Simulation summary

Calculations on K2SrC2O6 [No. 166] with r²SCAN yield a mean electron effective mass of 0.66 m_e.